First-principles data

Compound & Space group & Method & Volume [Å³ per atom] \\
\hline
Cu2SiTe3 & Cm & SevenNet-0 (machine-learned potential) & 26.7 \\